{"formula": "OH-terminated amorphous SiO₂ (4.1 OH nm⁻²)", "case": "C atom (in a molecule with no bond to the surface; bonded to 3 H and N; one of 6 alike) of intact adsorbed HfCp(NMe2)3, adsorbed at a surface density of 0.69 × 10¹⁴ per cm²", "xc": "PBEsol ΔSCF on r2SCAN+rVV10 geometries", "remark": "its lab check passed, but had no case like this; one small patch, and a learned potential made the glass; the surface is metastable, as it has a lower form; at best metastable, as a reacted form is lower", "binding energy Eb of the carbon 1s level with respect to the vacuum level of the surface without adsorbates (calibrated to one measured line) [eV]": 290.85}
{"formula": "CoSi₂(111) (bare, Si-Co-Si termination)", "case": "C atom (in CH3; bonded to 3 H, and to Si of the surface) of reacted ZnMe2 (split into CH3Zn (on Co) and CH3 (on Si)), adsorbed at a surface density of 0.91 × 10¹⁴ per cm²", "xc": "RPBE ΔSCF on r2SCAN+rVV10 geometries", "remark": "its lab check passed, but had no case like this; other products may be lower", "C 1s XPS peak position on a Fermi-referenced binding-energy scale calibrated with one measured line [eV]": 283.27}